PBEsol run on gadolinium-doped wurtzite AlN (33.3% of cation sites), stress-free, one quasi-random Al32Gd16N48 cell, uniform polarization reversal through the layered hexagonal structure finished: spontaneous polarization (half the charge switched along c) = 107.0 μC/cm²
rev-vdW-DF2 run on one Hf atom on free-standing monolayer 1H-TaS2 with one S vacancy in the upper face, where it lands from above, in a periodic sheet of 47 atoms finished: work function (on the atom's side) = 5.30 eV
r2SCAN ΔSCF run on amorphous mixed oxide of indium, gallium and zinc in the atomic proportions 10:1:1, O atom (neighbours Ga at 1.89 Å (which has 5 O), In at 2.16 Å (6 O), In at 2.26 Å (6 O), In at 2.33 Å (6 O)), defect-free, quenched sample 3 (remark: not checked against measurements; a learned potential made the glass) finished: core-level O 1s binding-energy shift (relative to its element's mean in the defect-free film) = 0.09 eV
r2SCAN run on Al-doped polar orthorhombic HfO2 (Pca2₁) with Al on 12.5% of cation sites, compensating vacancies on 3.12% of O sites, and the dopants filling adjacent cation planes normal to b in turn, stress-free, Hf28Al4O62 cell, single domain, axis 1 the long one and 3 along the polarization as counted from fluorite (remark: not checked against measurements) finished: piezoelectric constant e33 = -1.43 C/m², piezoelectric constant e31 = -1.66 C/m², piezoelectric constant e32 = -1.29 C/m², piezoelectric constant e15 = -0.41 C/m², piezoelectric constant e24 = 0.45 C/m²